crystal; space group; case; theory; enthalpy of formation [eV/atom]
MgZr3N4; I4/mmm, #139; -; r2SCAN+rVV10; -1.87
double perovskite Sr2CuTeO6; -; -; r2SCAN+rVV10; -2.11
CdBe4Te5; I-4, #82; -; r2SCAN+rVV10; -0.45
fcc In; -; no spin; r2SCAN+rVV10; 0.00
NiPtSi2; P2_1/m, #11; -; r2SCAN meta-GGA; -0.59
Co2Nb4Se13; C2/m, #12; -; r2SCAN+rVV10; -0.71
PdAuSn2; P-3m1, #164; -; r2SCAN meta-GGA; -0.33
MgMo2O4; Fd-3m; -; HSE06 hybrid DFT; -1.98
SrLa3MgAlO8; Amm2, #38; -; HSE06 hybrid DFT; -3.27
FeRh5Ga4; P4/mmm; -; r2SCAN meta-GGA; -0.64
Pb2Ti3O8; C2/m; -; HSE06+D3; -2.55
Ag8Cu8Hg7MnGe8S32; I-4; -; r2SCAN meta-GGA; -0.36
ZnBe2Se3; Cc, #9; -; r2SCAN meta-GGA; -0.90
FeZrF6; P-1, #2; -; r2SCAN+U; -3.47
FeCoB; Fmmm, #69; -; r2SCAN meta-GGA; -0.21
Sn11OsO24; Pmmm, #47; -; r2SCAN meta-GGA; -1.79
Cu5FeO8; P-1; -; r2SCAN+U; -0.82
ScAsTe; P4/nmm, #129; -; optB86b-vdW; -1.03
natrotantite (Na2Ta4O11); -; -; r2SCAN meta-GGA; -2.99
Ag3BiTe4; P-1, #2; -; r2SCAN+rVV10; -0.09
orthorhombic CrVO4; Cmcm, #63; -; r2SCAN+U; -2.37
Cd4BeTe5; I-4, #82; -; r2SCAN meta-GGA; -0.53
monoclinic Y2MoO6; -; -; r2SCAN meta-GGA; -3.21
Rh5Ga2Al; Pbam, #55; -; r2SCAN meta-GGA; -0.64
Zr4Cu3; I4/mmm; -; r2SCAN meta-GGA; -0.11
MnAl2Si; P6_3/mmc, #194; -; r2SCAN meta-GGA; -0.19
TcIr8; I4/mmm, #139; -; r2SCAN+rVV10; -0.10
Mn4Ta2O9; P-3c1, #165; -; r2SCAN meta-GGA; -2.52
BiPd2Te2; P6_3/mmc, #194; -; r2SCAN+rVV10; -0.34
Cu7MnCr8O32; P-1, #2; -; r2SCAN+U; -1.42
Na2UTiO6; P2_1/c, #14; -; r2SCAN meta-GGA; -2.95
Rb3CrNb4(PO4)8; P1; -; HSE06 hybrid DFT; -2.47